Ba₃HfTi₂O₉ in P3̄m1; MACE-MPA-0 (machine-learned potential); ΔEf: -3.3 eV atom⁻¹
Ca₃MgF₈ in Immm; WC (remark: doubtful: it includes the strain energy of another functional's geometry); ΔEf: -3.8 eV atom⁻¹
Mg₂SrS₃ in P3̄m1; MS2 (remark: doubtful: it includes the strain energy of another functional's geometry); ΔEf: -1.8 eV atom⁻¹
AgInSn in Amm2; LDA (remark: doubtful: it includes the strain energy of another functional's geometry); ΔEf: 0.0 eV atom⁻¹
Zr₂Ti₃Al in R3̄m; PBEsol; ΔEf: -0.1 eV atom⁻¹
Mg₂ZnSSe₂ in P3m1; PBEsol; ΔEf: -1.1 eV atom⁻¹
Rh₂AlSi₂ in P3̄m1; r2SCAN+rVV10; ΔEf: -0.7 eV atom⁻¹
CsMgAgTe₂ in I4̄m2; PBEsol; ΔEf: -0.8 eV atom⁻¹
Mn₂RuC₆N₆ in P3̄1m; r2SCAN (remark: not the ground state); ΔEf: -0.1 eV atom⁻¹
NbIrLi in P6̄2m; LDA (remark: doubtful: it includes the strain energy of another functional's geometry); ΔEf: -0.2 eV atom⁻¹
Na₂CdSiS₃Te in Cm; rev-vdW-DF2 (remark: doubtful: it includes the strain energy of another functional's geometry); ΔEf: -0.8 eV atom⁻¹
Pb₂Se₃ in R3̄m; r2SCAN+rVV10; ΔEf: -0.4 eV atom⁻¹